First-principles data

When SnCs2I3Cl3 (space group Fmm2) is calculated with DFT-PBE (remark: doubtful), the harmonic average of the effective mass of holes over crystal directions is 0.811 m_e.